the gas-phase reaction SiMe(NMe2)3 → SiHMe(NMe2)2 + MeN=CH2 was studied in transition-state theory on PBE0-D3(BJ) (remark: not checked against measurements), where its lg(k∞/s⁻¹) at T = 200 °C equals -23.2, its lg(k∞/s⁻¹) at T = 300 °C equals -16.8 and its lg(k∞/s⁻¹) at T = 400 °C equals -12.4.